Computed values

Q: What does r²SCAN give for the F interstitial at the (113) twin boundary of C54-type TiSi2 (most stable interstitial site, one solute atom per 0.72 nm², with a the shortest axis and c the longest) (remark: not checked against measurements)?
A: The E_seg relative to a bulk TiSi2 interstitial site (negative = bound) is -2.58 eV.